Calculated properties

At the r2SCAN level, Os substituting for Fe (site 3 of 6) in Fe15GaAl4 (space group P4/mmm) (3.33% Os) shows a density of states within about 0.4 eV of the Fermi level of 0.441 states/eV per atom, a spin polarisation near the Fermi level of -45.84 %, a net spin moment of the cell of 71.61 μB and a largest spin moment on one atom of 2.745 μB. At the HSE06 level, a neutral C interstitial in ZrCoZnIn (space group F-43m) (32-atom cell, from the pure elements) (remark: doubtful: it includes the strain energy of another functional's geometry) shows a defect formation energy of -2.93 eV. At the r2SCAN+SOC level, the (100) Ba3 Mg2 Sr3 surface (space group No. 71) (8.9 Å thick film) shows a calculated band gap of 0.00 eV. According to r2SCAN, the (111) cubic titanium trialuminide surface (11.4 Å thick film) has a density of states within about 0.2 eV of the Fermi level of 0.342 states/eV per atom.